DFT results

Within DFT (r2SCAN), Ca2 Nb2 O7 (space group No. 12) (at 300 K) is found to have a frequency below which heat is carried in 100 nm grains (50%) of 73 cm-1 and a frequency below which heat is carried in 100 nm grains (90%) of 281 cm-1.

21H-SiC (space group No. 156) (at 300 K) was studied in DFT (r2SCAN), where its frequency below which heat is carried in 100 nm grains (50%) equals 298 cm-1 and its frequency below which heat is carried in 100 nm grains (90%) equals 458 cm-1.

Within r2SCAN+rVV10, BaCaTe4 (space group P4/nbm) (at 300 K) is found to have a frequency below which heat is carried in 100 nm grains (50%) of 41 cm-1 and a frequency below which heat is carried in 100 nm grains (90%) of 81 cm-1.

H1 Nd1 O1 (space group No. 129) (at 300 K) was studied in DFT (r2SCAN), where its frequency below which heat is carried in 100 nm grains (50%) equals 78 cm-1 and its frequency below which heat is carried in 100 nm grains (90%) equals 153 cm-1.